First-principles data

SrCaLu2O5 in Cmcm by DFT (r2SCAN) => formation energy -3.5 eV per atom
CsNaS3 in Cmc21 by r2SCAN+rVV10 => formation energy -0.9 eV per atom
LiNbO3-type FeGaO3 by r2SCAN+rVV10 => formation energy -1.9 eV per atom
CsPaSe3 in Pm-3m by r2SCAN+rVV10 => formation energy -1.6 eV per atom
GdCu2I5 in C2/c by DFT (r2SCAN) => formation energy -0.9 eV per atom
BiCdO2Cl in P21/m by HSE06+D3 => formation energy -1.3 eV per atom
CdVO3 in Pnma by r2SCAN+U => formation energy -2.1 eV per atom
AlB3O6 in Imm2 by DFT (r2SCAN) => formation energy -2.6 eV per atom